Calculated properties

thermal ALD of Mo2N on Mo/N-terminated β-Mo2N(001) from MoH2Cp2, then (CH3)3CNH2, doses: 10 Pa for 2 s then 100 Pa for 10 s, with 5 s purges by a mean-field microkinetic model on RPBE//rev-vdW-DF2 (worse than guessing on published processes) (remark: this model missed its lab check; the model lacks some of a nitride's states, so a lack of growth may be false; the precursor already loosens a ligand as it lands; the model has no sink for the precursor's carbon, so any that stays limits growth; no growth of Mo2N, with solid C favoured; that may be false, as this functional puts deposition too far uphill) -> net Mo loading per cycle at T = 100 °C 0.00 atoms/nm², net N loading per cycle at T = 100 °C 0.00 atoms/nm², net Mo loading per cycle at T = 200 °C 0.00 atoms/nm², net N loading per cycle at T = 200 °C 0.00 atoms/nm², net Mo loading per cycle at T = 300 °C 0.00 atoms/nm², net N loading per cycle at T = 300 °C 0.00 atoms/nm²
thermal ALD of molybdenum by successive exposures of Mo(321) to allyl(cyclopentadienyl)molybdenum dicarbonyl, O$_{2}$ and H$_{2}$, doses: 10 Pa for 2 s then 100 Pa for 10 s then 100 Pa for 10 s, with 5 s purges by a mean-field microkinetic model on rev-vdW-DF2 (worse than guessing on published processes) (remark: this model missed its lab check; every site acts as a step edge in the model; the precursor already loosens a ligand as it lands; the model has no sink for the precursor's carbon, so any that stays limits growth; saturation is unsure, as dense layers rebuild the surface; self-limited growth) -> net Mo loading per cycle at T = 300 °C 2.4 atoms/nm², net Mo loading per cycle at T = 400 °C 2.3 atoms/nm²